Calculated properties

Within HSE06 + spin-orbit coupling, the junction between InAsSb (Sb fraction 0.375) and In$_{0.0625}$Al$_{0.25}$Ga$_{0.6875}$Sb grown on GaSb(001) (remark: a layer has next to no gap) is found to have an electron barrier from the first layer into the second of 0.922 eV, a hole barrier from the first layer into the second of -0.100 eV, a calculated first layer's gap of 0.022 eV and a calculated second layer's gap of 0.844 eV.